Computed values

* monoclinic InSiTe3 (space group #12): r²SCAN+rVV10 (remark: without LO-TO splitting) highest zone-center phonon frequency 484 cm⁻¹